First-principles data

(101) face of alpha-cristobalite (SiO2) bearing 4.9 fluorine atoms per square nanometer, C atom (bonded to 3 H and N; one of 2 alike) of intact adsorbed SiMe3(NMe2), coverage 0.61 × 10¹⁴ cm⁻²; r²SCAN on r²SCAN+rVV10 geometries; ground-state q_Bader(C): 0.25 e; q_Bader(C) with the core hole (hole charge included): -0.81 e; adsorbate Bader electron gain in the core-hole state (overstates charge transfer): 0.09; range of initial-state C 1s core-level shifts among like atoms (max − min): 0.11 eV